With ωB97X-D3(BJ), we obtain for the reactant complex of the gas-phase ligand exchange Ru(C2H5)Cp(CO)2 + AlCl3 → Ru(C2H5)Cl(CO)2 + AlCpCl2 (spin singlet) a MBO(H–Al) for the longer additional inter-reactant bond of 0.15 and a Hirshfeld fragment charge (first reactant) of 0.28 e.